Computed values

ThMg4Rh2 in P4_2/mnm by r2SCAN meta-GGA → bulk modulus 73 GPa